DFT results

T-phase (P42/nmc) ZrO2 (001) film with 6 layers of metal ions and vacuum on both sides, nitrogen incorporated at both surfaces, 1 × (2 N replacing 3 O) per side in each 26 Å² surface cell, axes of the 3.6 × 3.6 × 5.2 Å cell / r2SCAN+rVV10 (remark: not checked against measurements; it may have no barrier to the lower form; only metastable) / mean bond length of N bound to 4 cations (inside the film) 2.07 Å / mean Bader charge of N bound to 4 cations (inside the film) -1.57 e
m-Hf0.5Zr0.5O2 (-101) slab in vacuum (P21/c, 8 cation layers), 1 × (2 N replacing 3 O) per 35 Å² on each of the two faces, Hf planes alternating with Zr planes / r2SCAN+rVV10 (remark: not checked against measurements) / mean bond length of N bound to 4 cations (inside the film) 2.16 Å / mean Bader charge of N bound to 4 cations (inside the film) -1.72 e